Computed values

* CsFeF₆ (R3̄m): hybrid DFT (HSE06) volume 18.3 Å³ per atom
* K₂CaZn₂Te₄ (C2/m): DFT-PBEsol transverse speed of sound in a polycrystal 1.657 km/s, elastic Debye temperature 173.7 K
* InGa₂BAs₃P (Cm): PET-OMAD-S (machine-learned potential) formation energy -0.08 eV per atom
* HfTiSi2S8 (I-4m2), -2.25% uniaxial strain along [100], other dimensions held: PET-MAD-S 1.6 (machine-learned potential) energy relative to the unstrained cell 4.454 meV/atom, uniaxial stress, positive in tension -3.231 GPa
* HfCo₂B₂ (I4/mmm): WC volume 10.0 Å³ per atom
* Pd₃CuSn₂ (P4/mmm): hybrid DFT (HSE06) lowest optical phonon at the zone centre (negative if imaginary) 48.49 cm⁻¹
* Mg₃Pt₃Ge (R3̄m): DFT (r2SCAN) volume 17.1 Å³ per atom
* InAl4N2As3 (R3m): HSEsol density of states within about 0.2 eV of the Fermi level 0.038 states/eV per atom